Computed values

MS2 gives Rb in I4/mmm a calculated band gap of 0.00 eV. Experimentally, Rb (phase not stated) has a band gap of 0 eV (a metal, no gap).
PBEsol+SOC predicts that MnZn3N in P4/mmm has a mean density of states in a window of roughly ±0.4 eV centred on EF of 0.407 states/eV per atom, a maximum local spin moment of 2.887 μB and a maximum on-site orbital magnetic moment (absolute value) of 0.030 μB.